Computed values

GeSi₇ [#215] | r²SCAN (remark: signs depend on the cell's orientation) | piezo constant e14 0.01 C/m²
SnSbF₅ [#9] | r²SCAN (remark: signs depend on the cell's orientation) | piezo constant e11 2.02 C/m² | piezo constant e12 -0.22 C/m² | piezo constant e13 0.80 C/m² | piezo constant e15 1.12 C/m² | piezo constant e24 -0.37 C/m² | piezo constant e26 0.12 C/m²
wurtzite-derived Zn₃WN₄ | r²SCAN (remark: signs depend on the cell's orientation) | piezo constant e15 0.13 C/m² | piezo constant e24 0.27 C/m² | piezo constant e31 0.34 C/m² | piezo constant e32 0.27 C/m² | piezo constant e33 -0.62 C/m²
Ag2HgGeTe2S2 [C2] | r²SCAN+rVV10 and r²SCAN (remark: signs depend on the cell's orientation) | piezo constant e34 -0.24 C/m² | piezo constant e36 0.32 C/m²